{"formula": "a-InGaZnO (In:Ga:Zn = 2:3:1)", "case": "O atom (of those within 4 Å) whose 1s level changes most at an O vacancy (charge 0)", "xc": "LAK with a full core hole on r²SCAN geometries", "remark": "such values missed their lab check; a learned potential made the glass; some sites may ionize in a larger cell; some sites include a lasting rearrangement of the glass", "scatter (1σ) of the centroid of the O K-edge absorption (over 32 sites) [eV]": 0.30, "centroid of the O K-edge absorption (over 528 to 548 eV, with 1 eV broadening, calibrated to ZnO's measured peak, mean over the 6 sites where it's bonded to 2 In and 1 Ga) [eV]": 538.46, "centroid of the O K-edge absorption (over 528 to 548 eV, with 1 eV broadening, calibrated to ZnO's measured peak, mean over the 3 sites where it's bonded to 2 In, 1 Ga and 1 Zn) [eV]": 538.51, "centroid of the O K-edge absorption (over 528 to 548 eV, with 1 eV broadening, calibrated to ZnO's measured peak, mean over the 3 sites where it's bonded to 3 In and 1 Zn) [eV]": 538.21, "centroid of the O K-edge absorption (over 528 to 548 eV, with 1 eV broadening, calibrated to ZnO's measured peak, mean over the 5 sites where it's bonded to 1 In and 2 Ga) [eV]": 538.72, "centroid of the O K-edge absorption (over 528 to 548 eV, with 1 eV broadening, calibrated to ZnO's measured peak, mean over the 4 sites where it's bonded to 1 In, 1 Ga and 1 Zn) [eV]": 538.28}